Calculated properties

formula & symmetry & system & functional & remark & result \\
\hline
bixbyite In2O3 & - & Ni_{i} center, charge state +2, 2 unpaired electrons, free-carrier scattering neglected, defect concentration 1 × 10²⁰ cm⁻³, T = 300 K, RTA & PBEsol (partly with r²SCAN force constants) + T-matrix and Boltzmann transport & the same calculation in r2SCAN missed its lab check on dopants that give free carriers; the defect's scattering is probably a little low; leaves out scattering by the defect's spin or reorientation & frequency below which phonons carry 50% of the heat 1.2 THz; phonon mean free path at 50% cumulative thermal conductivity 150 nm \\
α-cristobalite SiO2(101) with a single-silanol density of 4.9 nm⁻² & - & band of the Hf-N stretch of N bonded to two C and Hf (mixed with the rock of CH3 bonded to N; symmetric N-C stretch of CH3 bonded to N; one mode per cell) at the reacting site after the step O-Hf(C5H5)(NMe2)2* → O-HfH(C5H5)(NMe2)* + MeN=CH2 (earlier: HfCp(NMe2)3 binds at O-H and loses NMe2 as HNMe2), cell area 1.6 nm² & rev-vdW-DF2 & not checked against measurements; the product may have lower forms & integrated IR absorption intensity per cell, polarised along the surface normal 2.2 km/mol \\
amorphous In-Ga-Zn oxide (In:Ga:Zn = 3:1:1) & - & In atom (bonded to 4 O; to 5 O without the defect; 2.72 Å from the defect) at an O vacancy (charge +2; the missing O was bonded to 4 In; nearest metals In at 2.2 Å, In at 2.5 Å, In at 2.6 Å, In at 2.7 Å and In at 3.1 Å) & r2SCAN & not checked against measurements; a learned potential made the glass; without the cell's charged background, about 0.2 eV higher per unit of positive charge; with the core hole its sign may differ & initial-state In 1s core-level shift (CLS) from the mean In binding energy in the defect-free film 0.02 eV; In 1s binding energy shift in the initial-state approximation, relative to the same atom without the defect 0.03 eV \\
amorphous InGaO_x (In/Ga = 1/5) & - & Ga atom (bonded to 5 O; to 4 O without the defect; 3.79 Å from the defect) at an O vacancy with two H 3.9 and 4.1 Å away (charge 0; as two H on metals; the missing O was bonded to 3 Ga; the metals nearest to the vacant site are Ga at 2.1 Å, Ga at 2.1 Å, Ga at 2.8 Å, Ga at 2.9 Å and Ga at 2.9 Å) & r2SCAN & such values missed their lab check; a learned potential made the glass; includes a lasting rearrangement of the glass & ⁷¹Ga NMR quadrupolar coupling parameter C_Q 16.1 MHz; EFG asymmetry parameter η 0.62 \\
solid Ti(C9H15N2)(C5H5)Cl2 (C9H15N2 has SMILES CC(C)c1cc(C(C)C)[n-]n1) & - & molecular crystal, space group P21/c, Z = 12 in the primitive cell & rev-vdW-DF2 & - & mean bond length ⟨d(Ti–Cl)⟩ 2.297 Å; mean bond length ⟨d(Ti–N)⟩ 2.019 Å; mean bond length ⟨d(Ti–C)⟩ 2.366 Å; closest intermolecular C···C contact 3.15 Å; min. intermol. Cl-H dist. 2.68 Å; min. intermol. C-H dist. 2.76 Å \\
SiH3Cl(ads) → SiH2Cl(ads) + H(ads) on MoSi2(112) (tetragonal, Si termination, F precoverage 16.9 nm⁻²) & - & surface cell area 1.24 nm² & optB88-vdW//rev-vdW-DF2 & not checked against measurements; the surface itself rearranges; the layer rearranges into a higher form than its reference, and a lower one may exist; the layer has a lower arrangement that the search missed; may include a further rebuilding of the surface & reaction energy with each species adsorbed separately 0.99 eV \\
β-Ga2O3 & C2/m & Be on Ga's site next to a vacancy of O, on the Ga site with 6 O neighbours at a mean 2.00 Å and the O site with 3 Ga neighbours at a mean 1.87 Å, net spin 1 μB at charge 0 and 0 μB at charge -1, in a metastable form at charge 0 & DD-r²SCAN + one-dimensional multiphonon theory with HSE06 coupling & one charge is never the lowest (negative U); such values missed their lab check badly, and real capture can be far faster & direct multiphonon-emission cross section for conduction-band electron capture at 300 K, q = 0 4.3e-15 cm² \\
cluster of 3 Mn atoms on a single layer of 1T-PtSe2 & - & lowest-energy flat-lying configuration & r²SCAN+rVV10 & a lower structure may have been missed; the flat form may be barely stable, or a saddle; the flat form isn't level & minimum Mn–Mn distance within the cluster 2.62 Å; shortest adsorbate–Se(surface) distance 2.50 Å; cluster net charge from Bader analysis 1.58 e; total Hirshfeld spin moment of the cluster 5.0 μB; adhesion energy of the cluster to the support, without cluster relaxation energy (positive = attractive) 3.31 eV \\
single-atom Pt adsorbate on free-standing penta-PdSe2 monolayer & - & - & rev-vdW-DF2 & the same atoms are lower as another defect; depends on the cell's size; not checked against measurements & zero-charge defect formation energy, bulk fcc platinum reservoir 1.76 eV \\
pseudomorphic Si0.75Ge0.25 on Si(001) & - & Si atom (bonded to 3 Si at 2.35 to 2.50 Å; 2.0 Å from the defect's centre; 7.6 Å into the Si0.75Ge0.25 from the other interface) at a Si vacancy (charge -1; spin moment 1 μB; 7.6 Å into the Si0.75Ge0.25 from the interface) in a stack & r²SCAN ΔSCF on HSE06 geometries & atoms' shifts narrowly missed their lab check; one small model of the interface; the mean of any spin-split line; includes a move of the unpaired electrons, which photoemission may not show; the frozen core made Si's shifts 12% too large in test molecules & Si 2p core-level shift relative to the same atom in the defect-free structure -0.34 eV \\
amorphous In-Ga-Zn oxide (In:Ga:Zn = 3:2:1) & - & In atom (with a share of the trapped electrons; neighbours O at 2.17, 2.18, 2.18 and 2.33 Å; nearest metal Ga at 2.68 Å; 1.81 Å from the defect) at an O vacancy (charge 0; the missing O was bonded to 1 In, 2 Ga and 1 Zn; nearest metals Ga at 1.8 Å, In at 1.8 Å, Zn at 2.5 Å, Ga at 2.5 Å and Ga at 3.5 Å) & r2SCAN & a learned potential made the glass & additional s electron count in the atom's sphere compared with its defect-free value 0.12 \\
cubic Cu & Fm-3m, no. 225 & Au impurity on the (111) surface, Au dopant occupying a step-edge Cu lattice site, one dopant per 7.6 Å step length, non-reconstructed (332) vicinal slab, 11.7 Å terraces, close-packed B-step with a triangular microfacet & PBEsol & - & vertical distance above the unrelaxed step edge 0.03 Å; lateral position relative to the bulk-terminated step edge (lower-terrace side positive) 0.01 Å; closest Au-Cu contact 2.57 Å \\
tetragonal rutile O2Sn & - & Cr_{Sn} center, charge +1, spin 1/2, about D2h symmetry, nucleus: Sn with 6 O at 2.05 to 2.15 Å, 3.69 Å from the atom with the most spin, mean of 4 alike & HSE06 & the ground state is unsure & net unpaired spin inside the atomic Voronoi polyhedron 0.001 electrons; s contribution to the site's PAW-sphere spin magnetisation 0.001 electrons; Np↑ − Np↓ in the atom's PAW sphere 0.001 electrons \\
hydroxylated m-HfO2(-111) with terminal and bridging OH coverages of 2.3 and 2.3 nm⁻² & - & surface Hf atom (bonded to 6 O and H, and to C of the adsorbate; 1.8 Å below the adsorbate-free surface's top heavy atom) beside intact adsorbed AlHMe2, surface concentration Γ = 0.76 nm⁻² & HSE06 ΔSCF on r²SCAN+rVV10 geometries & its lab check passed, but had no case like this; a bond of the surface opens; less sure for a transition metal in a compound & Hf 4f7/2 core-level shift with respect to the substrate line 0.11 eV \\
t-ZrO2 (100) slab in vacuum (P42/nmc, 8 cation layers) & - & indexed with a = 3.6 Å, b = 3.6 Å, c = 5.2 Å, coverage of 1 NH3 per 37 Å² on each surface & r²SCAN+rVV10 & not checked against measurements; it may have no barrier to the lower form; only metastable & interlayer relaxation between cation layers 1 and 2 relative to the bulk (numbered from the surface, averaged over both faces) -20.4 %; interlayer relaxation between cation layers 2 and 3 relative to the bulk (numbered from the surface, averaged over both faces) 15.7 %; interlayer relaxation between cation layers 3 and 4 relative to the bulk (numbered from the surface, averaged over both faces) -9.7 %; interlayer relaxation between cation layers 4 and 5 relative to the bulk (numbered from the surface, averaged over both faces) 9.5 % \\
cubic CoSi & P213, no. 198 & I at a vacancy trap on the Co sublattice & r²SCAN+rVV10 on rescaled r²SCAN geometries & not checked against measurements; the small cell strains the interstitial, raising its energy & log10 of the vacancy-to-host-atom ratio at which half of the iodine is trapped at 100 °C -49.4; log10 of the vacancy-to-host-atom ratio at which half of the iodine is trapped at 400 °C -27.3; log10 of the vacancy-to-host-atom ratio at which half of the iodine is trapped at 800 °C -17.0 \\
InF3 (01-12) & - & reaction In(PEt3)* + 3 F* → In vacancy + InF3(PEt3)(g) at a top In atom (originally bonded to 6 F), 1.17 nm² surface cell & RPBE//r²SCAN+rVV10 & not checked against measurements & E_des(etch product) 2.29 eV \\
pristine C54 TiSi2(001) & - & N atom (in C6H18HfN3; bonded to 2 C and Hf) of reacted HfCp(NMe2)3 (split into C6H18HfN3 (on Si and Ti) and C5H5 (on Ti)), surface concentration Γ = 0.64 nm⁻² & r²SCAN on r²SCAN+rVV10 geometries & the thin slab distorts; the surface is metastable, as it has a lower form; other products may be lower & ground-state partial charge on N from Bader analysis -1.27 e \\
C-type O3Sc2 & - & Zr_{Sc}–N_{O} center, charge -2, on the Sc site with 6 O at 2.08 to 2.16 Å, atom: N with 3 Sc at 2.07 to 2.10 Å and 1 Zr at 2.10 Å, part of the defect & r2SCAN & - & ground-state q_Bader(N) -1.73 e \\
CH3C(O)2CHC(CH2)O* dissociation to CH3C(O)2CHC(CH)O* + H* at the (100) surface of rhodium & - & - & harmonic transition-state theory on rev-vdW-DF2 & this method missed its lab check on barriers & lg(k_fwd/s⁻¹) at 200 °C 6.1; lg(k_fwd/s⁻¹) at 300 °C 7.3; lg(k_fwd/s⁻¹) at 400 °C 8.2; log10 of the reverse rate coefficient in s⁻¹ per surface site at 300 °C, for unit coverages of the reacting species 8.2 \\
H interstitial near the interface between HfO2 and In-terminated InP(001) & - & 0.5 Å into the amorphous HfO2 from interface 2, the lower cation-terminated (001) face of InP against HfO2, bonded to 1 H at charge +1, bonded to 1 Hf + 1 In at charge -1 & r2SCAN & one site in one model; one charge is only metastable; the defect moves or rebonds away from this site; the same calculation in HSE06 missed its lab check & trap energy ET − EV for the +1/-1 transition, with respect to the InP valence band 1.51 eV \\
4H-SiC & P63mc & F on C's site next to Ti on Si's site, 4H polytype, charge +1, on the C site with 4 Si at 1.88 to 1.90 Å and the Si site with 4 C at 1.88 to 1.89 Å, atom: Ti with 3 C at 1.98 to 2.20 Å and 1 F at 2.14 Å, part of the defect & r²SCAN ΔSCF & such values missed their lab check, which had only other elements & Ti 2p binding energy minus that of titanium substituting for silicon in charge state 0 0.18 eV; initial-state Ti 2p binding-energy shift with respect to the Ti_Si defect with charge 0 0.62 eV; Ti 2p XPS shift due to final-state effects (referenced to titanium substituting for silicon in the 0 charge state) -0.44 eV \\
surface-fluorinated monoclinic HfO2(-111) (F coverage: 18.3 atoms/nm²) & - & top Hf atom (originally bonded to 6 F; already out on the surface, 6.3 Å from its lattice site) carrying 3 Br (the surface has 3 F fewer), for a reconstructed variant of the surface, lateral cell area 1.31 nm² & r²SCAN+rVV10 & the surface has many rebuilt forms, and lower ones may exist; the surface is metastable, as it has a lower form & Bader partial charge on the hafnium atom 2.49 e; Σq_Bader over the ligands -1.69 e; Δz(Hf), outward positive 0.01 Å; length of the shortest bond between Hf and a surface atom 2.17 Å; number of bonds anchoring the hafnium atom to the surface that remain 3 \\
amorphous GaZnO_x (Ga/Zn = 5/1) & - & O atom (bonded to 3 Ga; 2.92 Å from the defect) at an O vacancy with one H 2.1 Å away (charge -1; as H on metal; the missing O was bonded to 3 Ga; the metals nearest to the vacant site are Ga at 1.5 Å, Ga at 1.7 Å, Ga at 2.5 Å, Ga at 3.5 Å and Zn at 3.5 Å) & HSE06 on r²SCAN geometries & such values missed their lab check; a learned potential made the glass; metals trap two of the electrons & ¹⁷O quadrupolar coupling constant C_Q 6.38 MHz \\
otherwise clean InN(11-20) & - & reaction H2(g) + C2H5* → H* + C2H6(g) (exchange with a surface group; the molecule's H atom bonds to the surface group's C atom, and the rest of the molecule stays on the surface) at a surface In atom, a neighbouring N bears H, 1.40 nm² cell & r²SCAN+rVV10 & - & transition-state interatomic distance of the H–C bond made in the reaction 1.56 Å; transition-state interatomic distance of the H–H bond broken in the reaction 0.95 Å; TS bond length of the In–C bond that is cleaved 2.38 Å; lower bound on the size of the imaginary frequency along the reaction coordinate at the TS 946 cm^-1 \\
the reaction RuCl2(CO)3* + AlCl3* → RuCl(CO)3* + AlCl4* on Al/Ru-terminated RuAl(110) & - & - & harmonic transition-state theory on RPBE//rev-vdW-DF2 & a much lower path may exist & log10 of the forward rate coefficient in s⁻¹ per surface site at 200 °C, for unit coverages of the reactants -5.2; log10 of the forward rate coefficient in s⁻¹ per surface site at 300 °C, for unit coverages of the reactants -2.1; log10 of the forward rate coefficient in s⁻¹ per surface site at 400 °C, for unit coverages of the reactants 0.1; log10 of the reverse rate coefficient in s⁻¹ per surface site at 300 °C, for unit coverages of the reacting species -2.2 \\
W & - & diffusion of the Mn_{W}-v_{W} complex, path: the lowest for long-range travel & PBEsol & it may have changed its form; this method missed its lab check & diffusion barrier at -1.5% volume change under isotropic (hydrostatic) strain 1.561 eV; diffusion barrier at +1.5% volume change under isotropic (hydrostatic) strain 1.581 eV; diffusion barrier with -2% equibiaxial strain applied in the (110) plane (most favourable orientation) 1.420 eV; diffusion barrier with +2% equibiaxial strain applied in the (110) plane (most favourable orientation) 1.472 eV \\
orthorhombic RhSi & Pnma, no. 62 & La diffusion by exchange with a vacancy, Si sublattice, paired with V_Si, lattice parameters b < a < c, rich limits at the elemental references or the onset of spontaneous vacancy formation, other compounds not considered & optB86b-vdW on r²SCAN geometries & the same calculation in r2SCAN missed its lab check; may not be converged with the cell's size; diffusion in real samples may be far faster & activation energy of diffusion with equilibrium vacancies, Rh-rich 1.67 eV; activation energy of diffusion with equilibrium vacancies, Si-rich 3.24 eV \\
amorphous InGaO_x (In/Ga = 1/2) & - & Ga atom (bonded to 4 O at 1.78 to 1.87 Å), quenched structure 8, no defects & HSE06 on r²SCAN geometries & such values missed their lab check; a learned potential made the glass; the sign means little, as η is near 1 & ⁷¹Ga NMR quadrupolar coupling parameter C_Q -18.7 MHz \\
RuCp2 adsorbed on Si(100)-(2×1), with one Br on each dimer atom & - & molecularly adsorbed at 0.85 per nm² & RPBE-D3//r²SCAN+rVV10 & not checked against measurements & E_ads (negative for stable adsorption) -0.57 eV \\
2-atom cobalt nucleus on the clean InP(110) surface & - & most stable isomer identified, with any surface reaction & HSE06+D3(BJ)//r²SCAN+rVV10 & the same calculation in r2SCAN+rVV10 missed its lab check; an atom lies within the surface; it reacts with the surface, and a lower structure may well be missing & binding energy per atom relative to isolated adatoms (positive = bound) -0.16 eV \\
the reaction Al(iPr-amd)Cl2* → Al(iPr-amd)Cl* + Cl* on Al/Cu-terminated η2-CuAl(001) (axes b < c < a) & - & iPr-amd: N,N'-diisopropylacetamidinate & RPBE//rev-vdW-DF2 & the top lies below the separated reactants or products & apparent activation energy relative to the gas-phase reactant 0.25 eV \\